Q: What does LAK on r2SCAN geometries give for an H atom (neighbours In at 1.78 Å (which has 4 O), In at 2.03 Å (5 O); nearest O at 2.47 and 2.73 Å) at an O vacancy holding one H (charge +1; as H on metal; the missing O was bonded to 3 In; nearest metals In at 2.0 Å, In at 2.1 Å, In at 2.3 Å, Zn at 3.1 Å and In at 3.1 Å) in amorphous form of InGaZnO₄ (remark: such values missed their lab check, which had only other elements; a learned potential made the glass)?
A: The ²H quadrupolar coupling constant (C_Q) is 0.065 MHz and the η_Q is 0.23.